{"compound": "In2O3 (amorphous)", "system": "reaction In-O + HF → In-F + H-O of one molecule with one In-O bond, after reaction at a single typical 2.14 Å bond, target In originally 6-fold coordinated by O, leaving O 3-fold by In at 100° and 118° to the bond", "method": "r2SCAN+rVV10", "remark": "a learned potential made the glass; other bonds change too; the molecule falls apart with no barrier; the attacked bond doesn't fully break", "Bader charge of the attacked In [e]": 1.98, "Bader charge of the leaving O [e]": -1.31, "Bader charge of the molecule's F [e]": -0.81, "Bader charge of the transferred H [e]": 0.65}